Computed values

compound, system, functional, remark, thermodynamic threshold (T = 0 K) [eV]
gas-phase dissociative electron attachment e⁻ + BMe2(OH2) → BMe(OH2) + CH3⁻, -, ωB97M-V//ωB97X-D3(BJ), "not checked against measurements; a ligand is only loosely held, with no true bond", 3.08
polar dissociation of C2F6(g) to CF3⁺ + CF3⁻ by electron collision, parent molecule: hexafluoroethane, B2GP-PLYP-D3(BJ)//ωB97X-D3(BJ), not checked against measurements, 11.41
gas-phase dissociative ionization e⁻ + Sn(CH2tBu)Cl3 → Sn(CH2tBu)Cl2 + Cl⁺ + 2 e⁻, -, r2SCAN-D4//ωB97X-D3(BJ), not checked against measurements, 16.69
"gas-phase electron–VO2F collision process yielding the VOF⁺ fragment ion, a neutral O atom and 2 free electrons", -, PBE0-D3(BJ)//ωB97X-D3(BJ), not checked against measurements, 14.03
TiF2Cl + Cl⁺ + 2e⁻ channel in the electron ionization of gas-phase TiF2Cl2, -, PBE0-D3(BJ)//ωB97X-D3(BJ), not checked against measurements, 16.88
electron-impact ion-pair formation of Nb⁺ and Cl⁻ from gas-phase NbCl, -, ωB97M-V//ωB97X-D3(BJ), not checked against measurements; an atom's spin-orbit lowering may be too small, 7.53
the gas-phase dissociative electron attachment e⁻ + BCpCl2 → BCpCl⁻ + Cl, -, ωB97M-V//ωB97X-D3(BJ), not checked against measurements, 3.33
"dissociative electron ionisation of an isolated CrBr molecule into Cr⁺, neutral Br and 2 outgoing electrons", -, r2SCAN-D4//ωB97X-D3(BJ), "not checked against measurements; includes a large, rough spin-orbit shift", 10.64
the gas-phase dissociative electron attachment e⁻ + Ta(NtBu)(NMe2) → Ta(NMe2) + NtBu⁻, -, B2GP-PLYP-D3(BJ)//ωB97X-D3(BJ), not checked against measurements; spin-contaminated, 6.04
CF3CF2CH2 + H⁺ + 2e⁻ channel in the electron ionization of gas-phase CF3CF2CH3, "parent molecule: 1,1,1,2,2-pentafluoropropane", PBE0-D3(BJ)//ωB97X-D3(BJ), -, 17.96
CHI + Br⁺ + 2e⁻ channel in the electron ionization of gas-phase CHBrI, -, r2SCAN-D4//ωB97X-D3(BJ), not checked against measurements; a ground state's spin is unsure, 15.17
reaction IrF6(g) + e⁻ → IrF5(g) + F⁻(g), -, PBE0-D3(BJ)//ωB97X-D3(BJ), "not checked against measurements; includes a large, rough spin-orbit shift", -0.14
the gas-phase dissociative electron attachment e⁻ + SnH3(SH) → SnH2(SH)⁻ + H, -, B2GP-PLYP-D3(BJ)//ωB97X-D3(BJ), not checked against measurements, 0.75
gas-phase ion-pair formation e⁻ + Zn(OSiMe3) → Zn⁺ + OSiMe3⁻ + e⁻, -, PBE0-D3(BJ)//ωB97X-D3(BJ), not checked against measurements, 8.50
the gas-phase dissociative electron attachment e⁻ + LuOCl → LuCl⁻ + O, -, B2GP-PLYP-D3(BJ)//ωB97X-D3(BJ), not checked against measurements, 5.26
gas-phase dissociative electron attachment e⁻ + Si(nPr)F2 → Si(nPr)F⁻ + F, -, PBE0-D3(BJ)//ωB97X-D3(BJ), not checked against measurements, 4.62
the gas-phase dissociative ionization e⁻ + NbEtCl4 → NbEtCl3 + Cl⁺ + 2 e⁻, -, B2GP-PLYP-D3(BJ)//ωB97X-D3(BJ), not checked against measurements, 16.18
gas-phase dissociative ionization e⁻ + C6H5I → Ph⁺ + I + 2 e⁻, parent molecule: iodobenzene, r2SCAN-D4//ωB97X-D3(BJ), -, 10.95
the gas-phase dissociative ionization e⁻ + C2H5Cl → CH2ClCH2⁺ (rearranged) + H + 2 e⁻, parent molecule: chloroethane, ωB97M-V//ωB97X-D3(BJ), -, 11.85
gas-phase dissociative ionization e⁻ + In(acac) → In⁺ + acac + 2 e⁻, acac: acetylacetonato, r2SCAN-D4//ωB97X-D3(BJ), not checked against measurements, 9.78
gas-phase dissociative electron attachment e⁻ + MoMeF4 → MoMeF3 + F⁻, -, r2SCAN-D4//ωB97X-D3(BJ), not checked against measurements, 1.09
the gas-phase dissociative electron attachment e⁻ + TaF5(OH2) → TaF5⁻ + H2O, -, r2SCAN-D4//ωB97X-D3(BJ), not checked against measurements, -0.14
gas-phase dissociative electron attachment e⁻ + HfCl2(NEt2) → HfCl(NEt2)⁻ + Cl, -, PBE0-D3(BJ)//ωB97X-D3(BJ), not checked against measurements, 4.71
gas-phase dissociative ionization e⁻ + As(tBu) → As + tBu⁺ + 2 e⁻, -, PBE0-D3(BJ)//ωB97X-D3(BJ), not checked against measurements, 8.77